Computed values

We ran HSE06 on r2SCAN geometries on a Zn atom (bonded to 3 O; to 4 O without the defect; 1.78 Å from the defect) at an O vacancy (charge 0; the missing O was bonded to 1 Ga and 2 Zn; nearest metals Ga at 1.5 Å, Zn at 1.5 Å, Zn at 1.8 Å, Ga at 3.1 Å and Zn at 3.2 Å) in gallium zinc oxide (amorphous, 1 Ga per 5 Zn) (remark: such values missed their lab check; a learned potential made the glass) and found that its ⁶⁷Zn quadrupole coupling C_Q (eQV_zz/h) is 18.0 MHz.
When a Zn atom (bonded to 4 O at 1.92 to 2.02 Å) in gallium zinc oxide (amorphous, 1 Ga per 2 Zn) (no defects, quench #6) is calculated with LAK on r2SCAN geometries (remark: such values missed their lab check; a learned potential made the glass), the ⁶⁷Zn quadrupole coupling C_Q (eQV_zz/h) is 18.0 MHz.
When a Zn atom (bonded to 4 O; to 5 O without the defect; 2.47 Å from the defect) at an O vacancy (charge +2; the missing O was bonded to 2 In and 2 Zn; nearest metals In at 2.4 Å, In at 2.5 Å, Zn at 2.5 Å, Zn at 2.9 Å and Zn at 2.9 Å) in indium zinc oxide (amorphous, 1 In per 3 Zn) is calculated with HSE06 on r2SCAN geometries (remark: such values missed their lab check; a learned potential made the glass; the sign means little, as η is near 1), the ⁶⁷Zn quadrupole coupling C_Q (eQV_zz/h) is 12.3 MHz.
When a Zn atom (bonded to 3 O and 1 H; to 4 O without the defect; 1.69 Å from the defect) at an O vacancy with one H 2.4 Å away (charge -1; as H on metal; the missing O was bonded to 1 Ga and 2 Zn; the metals nearest to the vacant site are Zn at 1.5 Å, Ga at 1.6 Å, Zn at 1.6 Å, Zn at 3.5 Å and Ga at 3.6 Å) in low-density amorphous InGaZnO4 (5.24 g/cm³) is calculated with HSE06 on r2SCAN geometries (remark: such values missed their lab check; a learned potential made the glass; metals trap two of the electrons, and in HSE06 such forms are almost never as stable as charge +1), the ⁶⁷Zn quadrupole coupling C_Q (eQV_zz/h) is -17.0 MHz.
When a Zn atom (neighbours O at 1.91, 1.98, 2.02 and 2.10 Å; nearest metal In at 2.91 Å; 2.51 Å from the defect) at an O vacancy (charge +2; the missing O was bonded to 1 In and 3 Zn; nearest metals Zn at 2.5 Å, In at 2.8 Å, Zn at 2.9 Å, Zn at 3.0 Å and Zn at 3.1 Å) in indium zinc oxide (amorphous, 1 In per 2 Zn) is calculated with DFT (r2SCAN) (remark: such values missed their lab check; a learned potential made the glass), the ⁶⁷Zn quadrupole coupling C_Q (eQV_zz/h) is 54.3 MHz and the asymmetry parameter of the nuclear quadrupole interaction is 0.28.
When a Zn atom (neighbours O at 1.95, 1.98, 2.06, 2.10 and 2.44 Å; nearest metal Zn at 2.98 Å; 3.72 Å from the defect) at interstitial H (charge +1; as a hydroxyl; nearest metals Ga at 2.4 Å, Ga at 2.5 Å, Ga at 2.6 Å, Zn at 2.9 Å and Zn at 3.1 Å) in gallium zinc oxide (amorphous, 1 Ga per 1 Zn) is calculated with DFT (r2SCAN) (remark: such values missed their lab check; a learned potential made the glass; includes a lasting rearrangement of the glass), the ⁶⁷Zn quadrupole coupling C_Q (eQV_zz/h) is 18.4 MHz and the asymmetry parameter of the nuclear quadrupole interaction is 0.60.
When a Zn atom (bonded to 4 O; 3.12 Å from the defect) at an O vacancy (charge +2; the missing O was bonded to 1 In and 2 Zn; nearest metals In at 2.1 Å, Zn at 2.3 Å, Zn at 2.4 Å, Zn at 3.1 Å and Zn at 3.1 Å) in indium zinc oxide (amorphous, 1 In per 5 Zn) is calculated with LAK on r2SCAN geometries (remark: such values missed their lab check; a learned potential made the glass), the ⁶⁷Zn quadrupole coupling C_Q (eQV_zz/h) is -10.1 MHz.
When a Zn atom (bonded to 4 O at 1.89 to 2.34 Å) in a-In–Ga–Zn–O with cation ratio In:Ga:Zn = 2:3:1 (no defects, quench #3) is calculated with LAK on r2SCAN geometries (remark: such values missed their lab check; a learned potential made the glass), the ⁶⁷Zn quadrupole coupling C_Q (eQV_zz/h) is 29.9 MHz.
When a Zn atom (bonded to 4 O at 1.90 to 2.02 Å) in indium zinc oxide (amorphous, 1 In per 1 Zn) (no defects, quench #7) is calculated with r2SCAN with semicore states (remark: such values missed their lab check; a learned potential made the glass), the ⁶⁷Zn quadrupole coupling C_Q (eQV_zz/h) is 14.2 MHz.
We ran LAK on r2SCAN geometries on a Zn atom (bonded to 3 O; to 4 O without the defect; 2.43 Å from the defect) at interstitial H (charge -1; as a hydroxyl; nearest metals Zn at 2.1 Å, Zn at 2.3 Å, Zn at 2.4 Å, In at 2.5 Å and In at 2.7 Å) in a-In–Ga–Zn–O with cation ratio In:Ga:Zn = 2:1:3 (remark: such values missed their lab check; a learned potential made the glass; the structure isn't a minimum in HSE06; metals trap two of the electrons, and in HSE06 such forms are almost never as stable as charge +1; includes a lasting rearrangement of the glass) and found that its ⁶⁷Zn quadrupole coupling C_Q (eQV_zz/h) is -13.9 MHz.
When a Zn atom (bonded to 5 O; 3.51 Å from the defect) at interstitial H (charge +1; as a hydroxyl; nearest metals In at 2.5 Å, Ga at 2.5 Å, In at 2.6 Å, In at 2.7 Å and Zn at 2.8 Å) in amorphous In-Ga-Zn oxide (In:Ga:Zn = 3:1:2) is calculated with HSE06 on r2SCAN geometries (remark: such values missed their lab check; a learned potential made the glass), the ⁶⁷Zn quadrupole coupling C_Q (eQV_zz/h) is -16.5 MHz.